Simulation summary

Task: estimate the DFT (r2SCAN) result for ZrNb5C6 (C2/m).
Answer: ΔE_H* (r2SCAN) 0.17 eV, ΔE_Cl* (r2SCAN) -1.59 eV and r2SCAN-calculated ΔΔE_ads(H − Cl) 1.76 eV

Q: What does DFT (r2SCAN) give for MnIr₂ (Cmcm, orthorhombic)?
A: The modulus of rigidity is 117 GPa and the Young's modulus is 302 GPa.

Q: What does DFT (r2SCAN) give for B2 HfRh?
A: The lowest antisite pair formation energy is 1.90 eV.

Task: estimate the r2SCAN+rVV10 result for Hg₂ZnSe₂S (Cmc2₁, orthorhombic).
Answer: B0 61 GPa

Task: estimate the DFT (r2SCAN) result for Al4C2SeS (P21).
Answer: theoretical density 3.19 g/cm^3, ΔE vs. competing phases -9 meV/atom and energy of cohesion 5.04 eV/atom

Q: What does DFT (r2SCAN) give for a La₂₀Ag₃CuS₃₂(1 1 0) slab (I4̄, tetragonal)?
A: The γ_surf is 0.57 J m⁻².

Q: What does r2SCAN, against HSE06's band edges give for Se on N's site in Si2ON2 (Cmc21)?
A: The donor depth below Ec is 2.27 eV, the acceptor level above the VBM is 4.33 eV and the ionisation energy of the defect's deepest level with respect to the closer band edge is 2.27 eV.

Q: What does DFT (r2SCAN) give for Ti8N7 (Fm-3m)?
A: The theoretical density is 5.29 g/cm^3, the ΔE vs. competing phases is 18 meV/atom, the energy of cohesion is 6.59 eV/atom and the density of states at the Fermi level is 0.64 per eV per atom.

Q: What does DFT (r2SCAN) give for a Mg₂TaN₃(1 0 0) slab (Cmc2₁, orthorhombic)?
A: The γ_surf is 1.33 J m⁻².

In the lab, BaMnO3 (β, hexagonal, P63/mmc) shows a density of 6.11 g/cm³ (X-ray density).
Q: What does hybrid DFT (HSE06) give for 9R-BaMnO₃ (R3̄m, rhombohedral)?
A: The calculated Eg (direct) is 3.66 eV, the theoretical density is 6.20 g/cm^3 and the ΔE vs. competing phases is 9 meV/atom.

Q: What does r2SCAN+rVV10 give for a CaCoOS(101̄0) slab (P6₃mc, hexagonal)?
A: The γ_surf is 0.91 J m⁻².

Q: What does DFT (r2SCAN) give for La₂RhSi₃ (P6/mmm, hexagonal)?
A: The theoretical density is 5.93 g/cm^3, the ΔE vs. competing phases is -60 meV/atom, the energy of cohesion is 5.54 eV/atom and the density of states at the Fermi level is 0.35 per eV per atom.

Task: estimate the DD-r2SCANH with spin-orbit coupling result for Tl₂Cu₂ZrTe₄ (C222, orthorhombic).
Answer: calculated bandgap 0.92 eV

Q: What does DFT (r2SCAN) give for CaMn₂P₂ (I4/mmm, tetragonal)?
A: The volume is 18.3 Å^3/atom.

Q: What does r2SCAN+rVV10 give for an YWB₄(2 1 1) slab (Pbam, orthorhombic)?
A: The γ_surf is 2.75 J m⁻².

Q: What does DFT (r2SCAN) give for Ta₄VGe₃ (I4/mcm, tetragonal)?
A: The maximum local moment m_max is 0.81 Bohr magnetons, the saturation magnetization is 0.00 T, the modulus of the electron spin polarization P(EF) is 0.00 % and the lowest energy among non-FM spin configurations, referenced to FM is -9 meV per magnetic atom.

Q: What does DFT (r2SCAN) give for HfP2O7 (P21/c)?
A: The total magnetic moment per atom is 0.00 μB/atom.

Task: estimate the r2SCAN, against HSE06's band edges result for Y on Zr's site in Pb5Zr4TiO15 (Cm).
Answer: donor depth below Ec 3.36 eV, acceptor level above the VBM 0.64 eV and ionisation energy of the defect's deepest level with respect to the closer band edge 0.64 eV

Task: estimate the r2SCAN+rVV10 result for Sr₂CuAl₇ (P4̄m2, tetragonal).
Answer: volume 21.2 Å^3/atom

Task: estimate the r2SCAN+rVV10 result for the (310) surface of LiIn5O8 (F-43m).
Answer: γ_surf 1.29 J m⁻²

Q: What does DFT (r2SCAN) give for a CaYCuAs₂(101̄3) slab (P6₃mc, hexagonal)?
A: The γ_surf is 1.15 J m⁻².

Q: What does hybrid DFT (HSE06) give for brownmillerite Sr2In2O5 (Ima2)?
A: The calculated Eg (direct) is 2.36 eV, the theoretical density is 5.75 g/cm^3 and the ΔE vs. competing phases is 28 meV/atom.

Q: What does DFT (r2SCAN) give for ScHf₄N₅ (I4/m, tetragonal)?
A: The ΔEf is -1.99 eV/atom.

Task: estimate the HSEsol result for YTa₃N₆ (P2₁/m, monoclinic).
Answer: volume 11.1 Å^3/atom

Q: What does r2SCAN+rVV10 give for InAlN2 (I-42d)?
A: The theoretical density is 5.58 g/cm^3, the ΔE vs. competing phases is 31 meV/atom and the energy of cohesion is 4.88 eV/atom.

Q: What does DFT (r2SCAN) give for a neutral Hg vacancy defect (v_Hg) in HgSnS₃ (C222₁, orthorhombic) (Hg-rich limit)?
A: The E_f is 2.12 eV.

Q: What does DFT (r2SCAN) give for a Ce₂Mg₆Si₃(112̄1) slab (P6̄2m, hexagonal)?
A: The ΔE_H* (r2SCAN) is -0.81 eV, the ΔE_S* (r2SCAN) is -2.95 eV and the r2SCAN-calculated ΔΔE_ads(H − S) is 2.14 eV.

Task: estimate the r2SCAN+rVV10 result for Ti6ON2 (Pnnm).
Answer: ΔEf -1.67 eV/atom

Task: estimate the DFT (r2SCAN) result for Sr3As4 (Fdd2) (element: As).
Answer: mean screening shift of the As 3d5/2 core level 0.24 eV

Q: What does r2SCAN+rVV10 give for WO₃ (P4/nmm, tetragonal)?
A: The modulus of rigidity is 100 GPa and the Young's modulus is 253 GPa.

Task: estimate the r2SCAN+rVV10 result for CdZn₄Se₄S (I4̄, tetragonal).
Answer: modulus of rigidity 27 GPa and Young's modulus 71 GPa

Q: What does DFT (r2SCAN) give for BiPt₂O₄ (I4₁/a, tetragonal)?
A: The modulus of rigidity is 49 GPa and the Young's modulus is 135 GPa.